Relaxed structures from a DFT study of the reaction O-H* + O-Sn(OH)3* → (O)2Sn(OH)2* + H2O (condensation; following O-H* + SnCl4 → O-SnCl3* + HCl and then O-SnCl3* + H2O → O-SnCl2(OH)* + HCl and then O-SnCl2(OH)* + H2O → O-SnCl(OH)2* + HCl and then O-SnCl(OH)2* + H2O → O-Sn(OH)3* + HCl; the grafted Sn is bonded to one O and one OH of the surface) on hydroxylated rutile SnO2(110), with 4.7 terminal OH and 4.7 bridging OH per nm²

They can include metastable forms and reference structures, such as a clean host or a free molecule. Learned potentials proposed many of the starting structures, and made any amorphous part.

A slab (ClH25O110Sn49), relaxed in r2SCAN+rVV10 with the first 90 atoms held:
185
Lattice="11.7086 0 0 4.0184 10.9974 0 0 0 30" pbc="T T F"
H 0.828 0.143 6.003
H 3.453 1.976 6.006
H 6.062 3.806 6
H 8.692 5.643 6.003
H 11.317 7.475 6.007
H 13.927 9.304 6.001
O 2.922 1.295 6.444
O 5.537 3.125 6.444
O 8.164 4.962 6.444
O 10.786 6.794 6.445
O 13.402 8.622 6.445
O 4.319 10.459 6.444
H 6.565 1.755 6.693
H 9.187 3.588 6.692
H 11.807 5.422 6.694
H 2.718 7.256 6.695
H 5.341 9.089 6.694
H 7.963 10.921 6.693
O 7.095 1.01 7.107
O 9.716 2.843 7.107
O 12.337 4.676 7.109
O 3.249 6.51 7.108
O 5.871 8.343 7.108
O 8.492 10.176 7.108
O 9.669 0.12 8.24
O 12.29 1.953 8.241
O 3.202 3.786 8.242
O 5.824 5.618 8.24
O 8.445 7.452 8.241
O 11.066 9.284 8.242
Sn 2.659 1.777 8.392
Sn 5.279 3.61 8.392
Sn 7.901 5.443 8.391
Sn 10.522 7.275 8.392
Sn 13.143 9.109 8.392
Sn 4.056 10.942 8.392
Sn 8.5 1.793 8.464
Sn 11.122 3.626 8.466
Sn 2.034 5.459 8.466
Sn 4.655 7.292 8.465
Sn 7.277 9.125 8.466
Sn 9.898 10.958 8.466
O 4.719 1.633 8.638
O 7.339 3.466 8.635
O 9.961 5.299 8.638
O 12.582 7.132 8.638
O 3.494 8.965 8.635
O 6.116 10.798 8.637
O 7.262 0.776 9.745
O 9.883 2.609 9.745
O 12.504 4.442 9.746
O 3.417 6.274 9.746
O 6.038 8.107 9.745
O 8.659 9.94 9.746
O 11.658 0.071 10.449
O 2.571 1.904 10.45
O 5.192 3.738 10.449
O 7.813 5.57 10.449
O 10.434 7.403 10.45
O 13.056 9.236 10.45
Sn 1.314 0.911 11.747
O 5.114 1.058 11.712
Sn 3.936 2.744 11.747
O 7.735 2.891 11.712
Sn 6.556 4.577 11.747
O 10.356 4.724 11.713
Sn 9.178 6.41 11.747
O 12.977 6.557 11.713
Sn 11.799 8.243 11.747
O 3.89 8.39 11.713
Sn 14.42 10.076 11.748
O 6.511 10.223 11.714
Sn 7.173 0.904 11.802
Sn 9.794 2.737 11.802
Sn 12.415 4.57 11.802
Sn 3.328 6.403 11.802
Sn 5.949 8.236 11.802
Sn 8.57 10.069 11.802
O 9.226 0.759 11.857
O 11.847 2.592 11.857
O 2.76 4.425 11.858
O 5.381 6.258 11.858
O 8.002 8.091 11.858
O 10.623 9.924 11.857
O 2.657 1.782 13.054
O 5.278 3.615 13.054
O 7.899 5.448 13.054
O 10.52 7.28 13.054
O 13.141 9.114 13.054
O 4.054 10.947 13.054
O 7.123 0.972 13.85
O 9.746 2.805 13.848
O 12.368 4.638 13.849
O 3.276 6.468 13.845
O 5.902 8.307 13.842
O 8.527 10.14 13.848
O 9.642 0.162 15.05
O 5.796 5.661 15.045
O 8.421 7.498 15.046
Sn 11.695 0.017 15.104
Sn 2.608 1.851 15.1
O 12.264 1.995 15.054
Sn 5.23 3.681 15.098
O 3.176 3.831 15.053
Sn 7.852 5.517 15.098
Sn 4.619 7.34 15.137
Sn 10.474 7.349 15.101
Sn 7.248 9.18 15.145
Sn 13.095 9.183 15.107
O 11.041 9.329 15.058
Sn 5.844 0.012 15.163
O 4.665 1.696 15.184
Sn 8.465 1.844 15.157
O 7.288 3.53 15.186
Sn 11.088 3.678 15.158
O 9.91 5.364 15.185
Sn 13.708 5.512 15.157
O 12.532 7.199 15.186
O 3.445 9.027 15.186
O 6.064 10.861 15.188
O 5.982 8.185 16.426
O 7.204 0.852 16.456
O 9.831 2.681 16.451
O 12.451 4.529 16.453
O 3.357 6.374 16.453
O 8.593 10.026 16.462
O 7.769 5.64 17.148
O 11.614 0.122 17.161
O 2.531 1.957 17.158
O 5.148 3.789 17.15
O 10.401 7.468 17.156
O 13.031 9.294 17.172
O 5.056 1.109 18.291
O 7.69 2.944 18.262
O 10.307 4.78 18.261
O 12.943 6.625 18.292
O 6.436 10.256 18.319
Sn 1.275 0.961 18.437
Sn 3.904 2.792 18.436
Sn 6.534 4.611 18.423
Sn 9.156 6.448 18.435
Sn 11.771 8.293 18.444
O 3.88 8.462 18.355
Sn 7.119 0.972 18.516
Sn 9.753 2.797 18.51
Sn 12.366 4.649 18.514
Sn 3.288 6.47 18.515
Sn 5.924 8.27 18.459
Sn 8.513 10.132 18.534
Sn 14.398 10.128 18.468
O 9.186 0.793 18.643
O 11.832 2.651 18.625
O 5.357 6.278 18.592
O 7.989 8.122 18.615
O 2.738 4.467 18.657
O 10.593 9.961 18.675
O 11.708 0.041 19.77
O 2.684 1.753 19.795
O 5.309 3.581 19.788
O 7.926 5.406 19.778
O 10.554 7.243 19.791
O 13.176 9.075 19.814
H 3.213 1.013 20.207
H 5.836 2.841 20.214
H 8.452 4.675 20.215
H 11.078 6.502 20.221
H 13.705 8.339 20.234
O 6.873 1.47 20.463
O 9.499 3.277 20.456
O 12.097 5.115 20.462
O 3.102 6.961 20.472
O 5.916 8.357 20.511
O 8.176 10.524 20.477
H 4.44 10.752 20.665
H 6.359 0.795 20.927
H 8.954 2.607 20.894
H 11.551 4.44 20.89
H 5.103 7.977 20.887
H 2.636 6.271 20.963
Sn 7.093 9.587 21.83
O 5.278 10.484 21.88
H 1.256 0.139 22.59
Cl 8.098 7.605 22.589
O 7.511 10.677 23.426
H 8.154 10.241 23.993

A slab (ClH25O110Sn49), relaxed in r2SCAN+rVV10 with the first 90 atoms held:
185
Lattice="11.7086 0 0 4.0184 10.9974 0 0 0 30" pbc="T T F"
H 0.828 0.143 6.003
H 3.453 1.976 6.006
H 6.062 3.806 6
H 8.692 5.643 6.003
H 11.317 7.475 6.007
H 13.927 9.304 6.001
O 2.922 1.295 6.444
O 5.537 3.125 6.444
O 8.164 4.962 6.444
O 10.786 6.794 6.445
O 13.402 8.622 6.445
O 4.319 10.459 6.444
H 6.565 1.755 6.693
H 9.187 3.588 6.692
H 11.807 5.422 6.694
H 2.718 7.256 6.695
H 5.341 9.089 6.694
H 7.963 10.921 6.693
O 7.095 1.01 7.107
O 9.716 2.843 7.107
O 12.337 4.676 7.109
O 3.249 6.51 7.108
O 5.871 8.343 7.108
O 8.492 10.176 7.108
O 9.669 0.12 8.24
O 12.29 1.953 8.241
O 3.202 3.786 8.242
O 5.824 5.618 8.24
O 8.445 7.452 8.241
O 11.066 9.284 8.242
Sn 2.659 1.777 8.392
Sn 5.279 3.61 8.392
Sn 7.901 5.443 8.391
Sn 10.522 7.275 8.392
Sn 13.143 9.109 8.392
Sn 4.056 10.942 8.392
Sn 8.5 1.793 8.464
Sn 11.122 3.626 8.466
Sn 2.034 5.459 8.466
Sn 4.655 7.292 8.465
Sn 7.277 9.125 8.466
Sn 9.898 10.958 8.466
O 4.719 1.633 8.638
O 7.339 3.466 8.635
O 9.961 5.299 8.638
O 12.582 7.132 8.638
O 3.494 8.965 8.635
O 6.116 10.798 8.637
O 7.262 0.776 9.745
O 9.883 2.609 9.745
O 12.504 4.442 9.746
O 3.417 6.274 9.746
O 6.038 8.107 9.745
O 8.659 9.94 9.746
O 11.658 0.071 10.449
O 2.571 1.904 10.45
O 5.192 3.738 10.449
O 7.813 5.57 10.449
O 10.434 7.403 10.45
O 13.056 9.236 10.45
Sn 1.314 0.911 11.747
O 5.114 1.058 11.712
Sn 3.936 2.744 11.747
O 7.735 2.891 11.712
Sn 6.556 4.577 11.747
O 10.356 4.724 11.713
Sn 9.178 6.41 11.747
O 12.977 6.557 11.713
Sn 11.799 8.243 11.747
O 3.89 8.39 11.713
Sn 14.42 10.076 11.748
O 6.511 10.223 11.714
Sn 7.173 0.904 11.802
Sn 9.794 2.737 11.802
Sn 12.415 4.57 11.802
Sn 3.328 6.403 11.802
Sn 5.949 8.236 11.802
Sn 8.57 10.069 11.802
O 9.226 0.759 11.857
O 11.847 2.592 11.857
O 2.76 4.425 11.858
O 5.381 6.258 11.858
O 8.002 8.091 11.858
O 10.623 9.924 11.857
O 2.657 1.782 13.054
O 5.278 3.615 13.054
O 7.899 5.448 13.054
O 10.52 7.28 13.054
O 13.141 9.114 13.054
O 4.054 10.947 13.054
O 12.363 4.626 13.85
O 3.272 6.462 13.838
O 5.904 8.305 13.833
O 8.536 10.142 13.844
O 7.133 0.969 13.854
O 9.751 2.801 13.855
O 5.797 5.658 15.049
Sn 11.697 0.014 15.104
O 9.644 0.159 15.061
Sn 2.611 1.849 15.101
O 12.266 1.993 15.068
Sn 5.234 3.678 15.103
O 3.179 3.829 15.059
Sn 7.855 5.51 15.103
Sn 13.701 5.506 15.149
Sn 4.614 7.334 15.12
Sn 10.475 7.349 15.1
O 8.42 7.494 15.053
Sn 7.256 9.183 15.127
Sn 13.095 9.179 15.105
O 11.042 9.331 15.062
Sn 5.852 0.017 15.166
O 4.668 1.696 15.177
Sn 8.472 1.844 15.17
O 7.29 3.527 15.184
Sn 11.083 3.673 15.177
O 9.912 5.364 15.184
O 12.531 7.196 15.176
O 3.446 9.024 15.175
O 6.067 10.859 15.181
O 3.35 6.37 16.436
O 5.982 8.185 16.393
O 7.192 0.879 16.472
O 9.82 2.688 16.475
O 12.448 4.541 16.456
O 8.592 10.032 16.454
O 11.625 0.11 17.165
O 2.557 1.943 17.159
O 5.172 3.768 17.163
O 7.785 5.605 17.16
O 10.405 7.464 17.157
O 13.029 9.277 17.166
O 5.059 1.103 18.315
O 10.299 4.775 18.275
O 12.943 6.62 18.308
O 3.863 8.457 18.307
O 6.439 10.253 18.314
Sn 1.288 0.957 18.432
Sn 3.912 2.789 18.444
O 7.711 2.967 18.372
Sn 9.162 6.445 18.432
Sn 5.91 8.268 18.401
Sn 11.771 8.291 18.445
Sn 7.126 0.976 18.538
Sn 6.534 4.621 18.452
Sn 12.365 4.641 18.52
O 5.338 6.273 18.541
Sn 3.281 6.467 18.493
Sn 8.52 10.126 18.523
Sn 14.394 10.123 18.456
O 9.182 0.771 18.607
O 11.865 2.645 18.563
Sn 9.773 2.787 18.562
O 7.977 8.125 18.587
O 2.743 4.463 18.66
O 10.599 9.957 18.667
O 0.018 0.018 19.777
O 2.689 1.741 19.804
O 5.305 3.587 19.811
O 7.876 5.527 19.79
O 10.558 7.237 19.798
O 13.18 9.073 19.813
H 3.193 1.003 20.235
H 5.834 2.847 20.234
H 11.083 6.479 20.205
H 13.71 8.343 20.235
O 5.778 8.322 20.431
O 6.859 1.445 20.485
O 9.852 3.005 20.527
O 12.066 5.09 20.464
O 3.154 6.976 20.46
O 8.195 10.427 20.484
H 7.66 6.124 20.553
H 4.443 10.702 20.634
H 11.468 4.423 20.841
H 4.956 7.915 20.766
H 6.366 0.752 20.946
H 9.078 2.613 20.95
H 2.734 6.282 20.984
Sn 7.15 9.295 21.707
O 7.817 7.411 21.787
O 5.47 10.373 21.965
H 8.512 7.321 22.448
H 5.535 10.971 22.717
Cl 8.064 9.899 23.803

A slab (ClH25O110Sn49), relaxed in r2SCAN+rVV10 with the first 90 atoms held:
185
Lattice="11.7086 0 0 4.0184 10.9974 0 0 0 30" pbc="T T F"
H 0.828 0.143 6.003
H 3.453 1.976 6.006
H 6.062 3.806 6
H 8.692 5.643 6.003
H 11.317 7.475 6.007
H 13.927 9.304 6.001
O 2.922 1.295 6.444
O 5.537 3.125 6.444
O 8.164 4.962 6.444
O 10.786 6.794 6.445
O 13.402 8.622 6.445
O 4.319 10.459 6.444
H 6.565 1.755 6.693
H 9.187 3.588 6.692
H 11.807 5.422 6.694
H 2.718 7.256 6.695
H 5.341 9.089 6.694
H 7.963 10.921 6.693
O 7.095 1.01 7.107
O 9.716 2.843 7.107
O 12.337 4.676 7.109
O 3.249 6.51 7.108
O 5.871 8.343 7.108
O 8.492 10.176 7.108
O 9.669 0.12 8.24
O 12.29 1.953 8.241
O 3.202 3.786 8.242
O 5.824 5.618 8.24
O 8.445 7.452 8.241
O 11.066 9.284 8.242
Sn 2.659 1.777 8.392
Sn 5.279 3.61 8.392
Sn 7.901 5.443 8.391
Sn 10.522 7.275 8.392
Sn 13.143 9.109 8.392
Sn 4.056 10.942 8.392
Sn 8.5 1.793 8.464
Sn 11.122 3.626 8.466
Sn 2.034 5.459 8.466
Sn 4.655 7.292 8.465
Sn 7.277 9.125 8.466
Sn 9.898 10.958 8.466
O 4.719 1.633 8.638
O 7.339 3.466 8.635
O 9.961 5.299 8.638
O 12.582 7.132 8.638
O 3.494 8.965 8.635
O 6.116 10.798 8.637
O 7.262 0.776 9.745
O 9.883 2.609 9.745
O 12.504 4.442 9.746
O 3.417 6.274 9.746
O 6.038 8.107 9.745
O 8.659 9.94 9.746
O 11.658 0.071 10.449
O 2.571 1.904 10.45
O 5.192 3.738 10.449
O 7.813 5.57 10.449
O 10.434 7.403 10.45
O 13.056 9.236 10.45
Sn 1.314 0.911 11.747
O 5.114 1.058 11.712
Sn 3.936 2.744 11.747
O 7.735 2.891 11.712
Sn 6.556 4.577 11.747
O 10.356 4.724 11.713
Sn 9.178 6.41 11.747
O 12.977 6.557 11.713
Sn 11.799 8.243 11.747
O 3.89 8.39 11.713
Sn 14.42 10.076 11.748
O 6.511 10.223 11.714
Sn 7.173 0.904 11.802
Sn 9.794 2.737 11.802
Sn 12.415 4.57 11.802
Sn 3.328 6.403 11.802
Sn 5.949 8.236 11.802
Sn 8.57 10.069 11.802
O 9.226 0.759 11.857
O 11.847 2.592 11.857
O 2.76 4.425 11.858
O 5.381 6.258 11.858
O 8.002 8.091 11.858
O 10.623 9.924 11.857
O 2.657 1.782 13.054
O 5.278 3.615 13.054
O 7.899 5.448 13.054
O 10.52 7.28 13.054
O 13.141 9.114 13.054
O 4.054 10.947 13.054
O 7.123 0.972 13.85
O 9.745 2.805 13.848
O 12.369 4.638 13.847
O 3.277 6.468 13.846
O 5.902 8.306 13.843
O 8.526 10.14 13.848
O 9.642 0.163 15.048
O 5.796 5.662 15.043
O 8.42 7.497 15.047
Sn 11.694 0.015 15.105
Sn 2.608 1.85 15.099
O 12.263 1.993 15.054
Sn 5.23 3.683 15.098
O 3.176 3.831 15.054
Sn 7.851 5.516 15.098
Sn 4.62 7.341 15.14
Sn 10.475 7.349 15.099
Sn 7.248 9.179 15.146
Sn 13.095 9.184 15.107
O 11.041 9.33 15.057
Sn 5.844 0.013 15.162
O 4.666 1.698 15.185
Sn 8.465 1.843 15.158
O 7.288 3.53 15.185
Sn 11.087 3.677 15.153
O 9.909 5.363 15.185
Sn 13.71 5.513 15.16
O 12.534 7.199 15.182
O 3.445 9.027 15.185
O 6.064 10.86 15.189
O 12.451 4.523 16.446
O 5.978 8.188 16.433
O 7.203 0.854 16.457
O 9.832 2.681 16.451
O 3.365 6.371 16.459
O 8.59 10.03 16.459
O 7.763 5.636 17.15
O 11.614 0.117 17.166
O 2.532 1.954 17.156
O 5.149 3.801 17.152
O 10.402 7.468 17.151
O 13.033 9.296 17.17
O 5.055 1.109 18.285
O 7.689 2.947 18.266
O 10.305 4.779 18.259
O 12.932 6.62 18.259
O 6.437 10.262 18.338
Sn 1.275 0.965 18.435
Sn 3.906 2.795 18.431
Sn 6.533 4.614 18.432
Sn 9.157 6.448 18.423
Sn 11.773 8.291 18.439
O 3.879 8.459 18.361
Sn 7.118 0.973 18.519
Sn 9.752 2.796 18.511
Sn 12.365 4.649 18.503
Sn 3.281 6.471 18.523
Sn 5.921 8.28 18.47
Sn 8.518 10.129 18.527
Sn 14.396 10.123 18.475
O 9.186 0.792 18.646
O 11.831 2.652 18.625
O 2.735 4.462 18.641
O 5.36 6.287 18.647
O 7.994 8.12 18.586
O 10.598 9.961 18.666
O 11.704 0.049 19.772
O 2.686 1.761 19.794
O 5.309 3.578 19.789
O 7.929 5.416 19.785
O 10.549 7.243 19.789
O 13.178 9.061 19.811
H 3.222 1.029 20.203
H 5.836 2.835 20.214
H 8.456 4.684 20.217
H 11.077 6.501 20.212
H 13.704 8.313 20.227
O 6.869 1.474 20.464
O 9.505 3.282 20.457
O 12.106 5.125 20.453
O 2.996 6.905 20.469
O 5.938 8.456 20.516
O 8.223 10.519 20.473
H 4.432 10.782 20.662
H 6.359 0.802 20.939
H 8.967 2.61 20.901
H 11.569 4.449 20.891
H 2.439 6.226 20.878
H 5.65 7.649 20.965
Sn 7.103 9.674 21.851
O 5.344 10.644 21.906
H 1.369 0.399 22.507
O 7.429 7.924 22.667
H 7.867 8.042 23.518
Cl 8.004 10.993 23.625

A slab (H26O111Sn49), relaxed in r2SCAN+rVV10 with the first 90 atoms held:
186
Lattice="11.7086 0 0 4.0184 10.9974 0 0 0 30" pbc="T T F"
H 0.828 0.143 6.003
H 3.453 1.976 6.006
H 6.062 3.806 6
H 8.692 5.643 6.003
H 11.317 7.475 6.007
H 13.927 9.304 6.001
O 2.922 1.295 6.444
O 5.537 3.125 6.444
O 8.164 4.962 6.444
O 10.786 6.794 6.445
O 13.402 8.622 6.445
O 4.319 10.459 6.444
H 6.565 1.755 6.693
H 9.187 3.588 6.692
H 11.807 5.422 6.694
H 2.718 7.256 6.695
H 5.341 9.089 6.694
H 7.963 10.921 6.693
O 7.095 1.01 7.107
O 9.716 2.843 7.107
O 12.337 4.676 7.109
O 3.249 6.51 7.108
O 5.871 8.343 7.108
O 8.492 10.176 7.108
O 9.669 0.12 8.24
O 12.29 1.953 8.241
O 3.202 3.786 8.242
O 5.824 5.618 8.24
O 8.445 7.452 8.241
O 11.066 9.284 8.242
Sn 2.659 1.777 8.392
Sn 5.279 3.61 8.392
Sn 7.901 5.443 8.391
Sn 10.522 7.275 8.392
Sn 13.143 9.109 8.392
Sn 4.056 10.942 8.392
Sn 8.5 1.793 8.464
Sn 11.122 3.626 8.466
Sn 2.034 5.459 8.466
Sn 4.655 7.292 8.465
Sn 7.277 9.125 8.466
Sn 9.898 10.958 8.466
O 4.719 1.633 8.638
O 7.339 3.466 8.635
O 9.961 5.299 8.638
O 12.582 7.132 8.638
O 3.494 8.965 8.635
O 6.116 10.798 8.637
O 7.262 0.776 9.745
O 9.883 2.609 9.745
O 12.504 4.442 9.746
O 3.417 6.274 9.746
O 6.038 8.107 9.745
O 8.659 9.94 9.746
O 11.658 0.071 10.449
O 2.571 1.904 10.45
O 5.192 3.738 10.449
O 7.813 5.57 10.449
O 10.434 7.403 10.45
O 13.056 9.236 10.45
Sn 1.314 0.911 11.747
O 5.114 1.058 11.712
Sn 3.936 2.744 11.747
O 7.735 2.891 11.712
Sn 6.556 4.577 11.747
O 10.356 4.724 11.713
Sn 9.178 6.41 11.747
O 12.977 6.557 11.713
Sn 11.799 8.243 11.747
O 3.89 8.39 11.713
Sn 14.42 10.076 11.748
O 6.511 10.223 11.714
Sn 7.173 0.904 11.802
Sn 9.794 2.737 11.802
Sn 12.415 4.57 11.802
Sn 3.328 6.403 11.802
Sn 5.949 8.236 11.802
Sn 8.57 10.069 11.802
O 9.226 0.759 11.857
O 11.847 2.592 11.857
O 2.76 4.425 11.858
O 5.381 6.258 11.858
O 8.002 8.091 11.858
O 10.623 9.924 11.857
O 2.657 1.782 13.054
O 5.278 3.615 13.054
O 7.899 5.448 13.054
O 10.52 7.28 13.054
O 13.141 9.114 13.054
O 4.054 10.947 13.054
O 9.746 2.807 13.848
O 12.366 4.638 13.849
O 3.275 6.468 13.844
O 5.902 8.307 13.841
O 8.528 10.14 13.848
O 7.122 0.972 13.85
O 9.642 0.163 15.048
O 5.796 5.66 15.046
O 8.421 7.497 15.049
Sn 11.695 0.017 15.104
Sn 2.607 1.851 15.101
O 12.263 1.996 15.053
Sn 5.23 3.68 15.098
O 3.175 3.831 15.053
Sn 7.851 5.517 15.098
Sn 4.619 7.339 15.135
Sn 10.474 7.351 15.1
Sn 7.249 9.181 15.144
Sn 13.095 9.184 15.107
O 11.042 9.33 15.057
Sn 5.844 0.012 15.166
O 4.665 1.695 15.184
Sn 8.465 1.844 15.155
O 7.289 3.531 15.187
Sn 11.087 3.678 15.158
O 9.91 5.364 15.187
Sn 13.707 5.511 15.156
O 12.532 7.199 15.185
O 3.445 9.027 15.186
O 6.064 10.861 15.187
O 3.355 6.373 16.45
O 5.984 8.182 16.422
O 7.206 0.854 16.457
O 9.831 2.681 16.451
O 12.45 4.529 16.454
O 8.594 10.023 16.465
O 11.612 0.126 17.162
O 2.528 1.959 17.158
O 5.148 3.786 17.151
O 7.771 5.638 17.153
O 10.402 7.472 17.155
O 13.03 9.298 17.173
O 5.059 1.112 18.281
O 7.691 2.95 18.266
O 10.305 4.782 18.262
O 12.94 6.626 18.29
O 3.873 8.461 18.343
O 6.434 10.254 18.306
Sn 1.277 0.96 18.441
Sn 3.903 2.791 18.438
Sn 6.531 4.613 18.425
Sn 9.159 6.452 18.428
Sn 11.771 8.297 18.445
Sn 7.119 0.975 18.516
Sn 9.754 2.798 18.51
Sn 12.365 4.649 18.515
Sn 3.285 6.47 18.51
Sn 5.919 8.27 18.452
Sn 8.511 10.137 18.539
Sn 14.399 10.131 18.47
O 9.187 0.796 18.648
O 11.83 2.651 18.629
O 5.353 6.274 18.578
O 7.987 8.12 18.626
O 2.737 4.467 18.657
O 10.594 9.963 18.675
O 11.716 0.033 19.775
O 2.689 1.747 19.794
O 5.311 3.582 19.791
O 7.928 5.418 19.8
O 10.552 7.243 19.79
O 13.177 9.077 19.814
H 3.214 0.996 20.204
H 5.839 2.839 20.212
H 8.46 4.67 20.207
H 11.078 6.503 20.218
H 13.706 8.34 20.233
O 6.868 1.475 20.461
O 9.491 3.292 20.454
O 12.097 5.122 20.461
O 3.102 6.968 20.467
O 5.889 8.316 20.493
O 8.168 10.544 20.471
H 4.471 10.742 20.665
H 5.039 7.998 20.843
H 6.352 0.801 20.925
H 8.957 2.617 20.898
H 11.555 4.447 20.895
H 2.639 6.279 20.963
H 7.735 7.137 21.692
Sn 7.128 9.529 21.822
O 5.332 10.482 21.854
O 7.963 7.826 22.328
H 1.301 0.127 22.572
O 7.569 10.486 23.488
H 8.166 9.967 24.035

A slab (H26O111Sn49), relaxed in r2SCAN+rVV10 with the first 90 atoms held:
186
Lattice="11.7086 0 0 4.0184 10.9974 0 0 0 30" pbc="T T F"
H 0.828 0.143 6.003
H 3.453 1.976 6.006
H 6.062 3.806 6
H 8.692 5.643 6.003
H 11.317 7.475 6.007
H 13.927 9.304 6.001
O 2.922 1.295 6.444
O 5.537 3.125 6.444
O 8.164 4.962 6.444
O 10.786 6.794 6.445
O 13.402 8.622 6.445
O 4.319 10.459 6.444
H 6.565 1.755 6.693
H 9.187 3.588 6.692
H 11.807 5.422 6.694
H 2.718 7.256 6.695
H 5.341 9.089 6.694
H 7.963 10.921 6.693
O 7.095 1.01 7.107
O 9.716 2.843 7.107
O 12.337 4.676 7.109
O 3.249 6.51 7.108
O 5.871 8.343 7.108
O 8.492 10.176 7.108
O 9.669 0.12 8.24
O 12.29 1.953 8.241
O 3.202 3.786 8.242
O 5.824 5.618 8.24
O 8.445 7.452 8.241
O 11.066 9.284 8.242
Sn 2.659 1.777 8.392
Sn 5.279 3.61 8.392
Sn 7.901 5.443 8.391
Sn 10.522 7.275 8.392
Sn 13.143 9.109 8.392
Sn 4.056 10.942 8.392
Sn 8.5 1.793 8.464
Sn 11.122 3.626 8.466
Sn 2.034 5.459 8.466
Sn 4.655 7.292 8.465
Sn 7.277 9.125 8.466
Sn 9.898 10.958 8.466
O 4.719 1.633 8.638
O 7.339 3.466 8.635
O 9.961 5.299 8.638
O 12.582 7.132 8.638
O 3.494 8.965 8.635
O 6.116 10.798 8.637
O 7.262 0.776 9.745
O 9.883 2.609 9.745
O 12.504 4.442 9.746
O 3.417 6.274 9.746
O 6.038 8.107 9.745
O 8.659 9.94 9.746
O 11.658 0.071 10.449
O 2.571 1.904 10.45
O 5.192 3.738 10.449
O 7.813 5.57 10.449
O 10.434 7.403 10.45
O 13.056 9.236 10.45
Sn 1.314 0.911 11.747
O 5.114 1.058 11.712
Sn 3.936 2.744 11.747
O 7.735 2.891 11.712
Sn 6.556 4.577 11.747
O 10.356 4.724 11.713
Sn 9.178 6.41 11.747
O 12.977 6.557 11.713
Sn 11.799 8.243 11.747
O 3.89 8.39 11.713
Sn 14.42 10.076 11.748
O 6.511 10.223 11.714
Sn 7.173 0.904 11.802
Sn 9.794 2.737 11.802
Sn 12.415 4.57 11.802
Sn 3.328 6.403 11.802
Sn 5.949 8.236 11.802
Sn 8.57 10.069 11.802
O 9.226 0.759 11.857
O 11.847 2.592 11.857
O 2.76 4.425 11.858
O 5.381 6.258 11.858
O 8.002 8.091 11.858
O 10.623 9.924 11.857
O 2.657 1.782 13.054
O 5.278 3.615 13.054
O 7.899 5.448 13.054
O 10.52 7.28 13.054
O 13.141 9.114 13.054
O 4.054 10.947 13.054
O 7.124 0.963 13.848
O 9.749 2.801 13.845
O 12.373 4.635 13.848
O 3.283 6.464 13.846
O 5.909 8.301 13.846
O 8.53 10.132 13.85
Sn 11.7 0.013 15.102
O 9.645 0.161 15.059
Sn 2.611 1.846 15.104
Sn 8.464 1.84 15.148
O 12.267 1.993 15.062
Sn 5.23 3.679 15.103
O 3.177 3.828 15.066
Sn 7.853 5.51 15.097
O 5.796 5.661 15.06
Sn 4.623 7.343 15.142
Sn 10.477 7.345 15.098
O 8.42 7.492 15.059
Sn 13.097 9.18 15.102
O 11.042 9.327 15.066
Sn 5.841 0.008 15.166
O 4.667 1.695 15.181
O 7.286 3.526 15.174
Sn 11.09 3.676 15.154
O 9.911 5.36 15.178
Sn 13.713 5.513 15.159
O 12.536 7.196 15.174
O 3.447 9.027 15.174
Sn 7.251 9.176 15.153
O 6.068 10.858 15.184
O 7.193 0.866 16.45
O 9.821 2.686 16.441
O 12.453 4.527 16.447
O 5.964 8.217 16.444
O 3.361 6.387 16.458
O 8.577 10.042 16.474
O 7.772 5.604 17.146
O 10.417 7.448 17.147
O 11.647 0.092 17.159
O 2.548 1.924 17.165
O 5.153 3.77 17.164
O 13.057 9.265 17.161
O 5.051 1.089 18.343
O 7.685 2.937 18.281
O 10.314 4.771 18.263
O 12.946 6.612 18.285
Sn 1.272 0.967 18.449
Sn 6.532 4.603 18.433
Sn 9.163 6.431 18.414
Sn 11.783 8.276 18.434
O 3.902 8.461 18.405
Sn 7.124 0.963 18.508
Sn 3.902 2.776 18.454
Sn 9.749 2.792 18.499
Sn 12.38 4.632 18.506
Sn 3.292 6.47 18.522
O 7.989 8.087 18.519
Sn 5.942 8.26 18.486
Sn 14.398 10.122 18.453
O 6.458 10.264 18.487
O 9.188 0.788 18.608
O 11.813 2.645 18.584
O 2.754 4.474 18.625
O 5.365 6.274 18.623
O 10.632 9.951 18.604
Sn 8.549 10.098 18.555
O 11.662 0.062 19.763
O 2.588 1.874 19.768
O 5.316 3.56 19.811
O 7.936 5.399 19.784
O 10.555 7.23 19.779
O 13.181 9.067 19.805
H 5.843 2.813 20.217
H 8.463 4.662 20.207
H 11.078 6.492 20.206
H 13.71 8.331 20.227
O 6.892 1.404 20.473
O 9.508 3.254 20.454
O 12.119 5.091 20.458
O 3.062 6.929 20.48
O 8.509 10.117 20.535
O 6.033 8.365 20.563
H 2.802 1.573 20.739
H 4.307 10.707 20.674
H 6.411 0.677 20.893
H 8.964 2.577 20.883
H 11.568 4.417 20.881
H 2.539 6.248 20.925
H 5.216 8.032 20.969
Sn 6.941 9.963 21.675
O 4.954 10.342 21.952
O 3.039 0.991 22.092
H 3.937 1.238 22.34
H 0.872 0.135 22.503
O 7.518 9.036 23.29
H 6.786 8.897 23.898
